{"formula": "YScZnIn", "sg": "P-43m, no. 215", "xc": "vdW-DF3-opt2", "density of states within about 0.4 eV of the Fermi level [states/eV per atom]": 0.711}
{"formula": "Pt6AlIn", "sg": "P4/mmm", "case": "P4/mmm order with 67% unlike pairs", "xc": "LAK", "remark": "doubtful: it includes the strain energy of another functional's geometry", "energy relative to the Fm-3m order [meV/atom]": -14.69}
{"formula": "AgCdAlTe3", "sg": "Cm, no. 8", "xc": "PBEsol", "calculated band gap [eV]": 0.45}
{"formula": "Nb2GaSn3", "sg": "Fdd2", "case": "on the lattice of Nb2Sn3Pb", "xc": "HSE06", "calculated band gap [eV]": 0.00}
{"formula": "anti-Ruddlesden–Popper Ca4As2O", "sg": "I4/mmm", "case": "+0.75% biaxial strain in the (100) plane", "xc": "PET-MAD-S 1.6 (machine-learned potential)", "energy relative to the unstrained cell [meV/atom]": 1.151, "mean in-plane stress, positive in tension [GPa]": 1.066}
{"formula": "Ca6SiGeO2", "sg": "P4/mmm, no. 123", "xc": "BEEF-vdW", "formation energy [eV/atom]": -1.55}
{"formula": "SrMoO3", "sg": "Imma", "xc": "HSE06", "volume [Å³/atom]": 12.3}
{"formula": "AsTaO4", "sg": "Cmc2_1, no. 36", "xc": "BEEF-vdW", "remark": "doubtful", "hole mass (harmonic mean over directions) [m_e]": 2.677}
{"formula": "Hf2Ir2Co2InGa", "sg": "P-4m2, no. 115", "xc": "r2SCAN", "lattice constant a [Å]": 4.575, "lattice constant c [Å]": 5.925, "density [g/cm³]": 13.98, "mean distance to the nearest neighbour [Å]": 2.695, "shortest distance from Ir to its first shell of neighbours [Å]": 2.710, "longest distance from Ir to its first shell of neighbours [Å]": 3.237}
{"formula": "CaPb2O5", "sg": "P-1, no. 2", "xc": "PBEsol", "volume [Å³/atom]": 14.8}
{"formula": "MoP2", "sg": "Cmc2_1, no. 36", "case": "at a pressure of 3 GPa", "xc": "BEEF-vdW", "density of states within about 0.2 eV of the Fermi level [states/eV per atom]": 0.172}
{"formula": "Ti2CoAl5", "sg": "C2/m, no. 12", "xc": "TM", "density of states within about 0.2 eV of the Fermi level [states/eV per atom]": 0.620}
{"formula": "BaErP2O8", "sg": "P-3m1, no. 164", "xc": "HSE06", "calculated band gap [eV]": 0.36}
{"formula": "Ti2V4MoWSi4", "sg": "Cm, no. 8", "xc": "BEEF-vdW", "density of states within about 0.4 eV of the Fermi level [states/eV per atom]": 0.737}
{"formula": "BeZnTe2", "sg": "P-4m2", "case": "-0.75% biaxial strain in the (001) plane", "xc": "HSE06@PBE", "calculated band gap [eV]": 2.29}
{"formula": "Pt3Ni4Cu", "sg": "I4/mmm, no. 139", "case": "at a pressure of 5 GPa", "xc": "rVV10", "calculated band gap [eV]": 0.00}
{"formula": "Rh3Ni3Cu2Al8", "sg": "P4/mmm, no. 123", "xc": "HSEsol", "density of states within about 0.4 eV of the Fermi level [states/eV per atom]": 0.268}
{"formula": "Ca2BiTaO6", "sg": "C2/m", "xc": "WC", "remark": "doubtful: it includes the strain energy of another functional's geometry", "formation energy [eV/atom]": -2.60}
{"formula": "NbCr6Ge6", "sg": "P6/mmm, no. 191", "xc": "SOGGA", "formation energy [eV/atom]": -0.21}
{"formula": "C5H10N10O2", "sg": "P-1, no. 2", "xc": "TASK", "remark": "doubtful", "hole mass (harmonic mean over directions) [m_e]": 4.945}
{"formula": "Ti5Pb", "sg": "Cmmm, no. 65", "xc": "PBEsol", "volume [Å³/atom]": 17.7}
{"formula": "FeTeCl7", "sg": "P1, no. 1", "case": "at a pressure of 8 GPa", "xc": "HSE06+D3(BJ)", "net magnetic moment [μB/atom]": 0.56}
{"formula": "NaP3O8", "sg": "C2/m", "case": "-3% uniaxial strain along [001]", "xc": "GW (G₀W₀@HSE06)", "calculated smallest direct gap [eV]": 8.928}
{"formula": "HFeOSe", "sg": "Pm, no. 6", "xc": "r2SCAN", "net magnetic moment [μB/atom]": 0.06}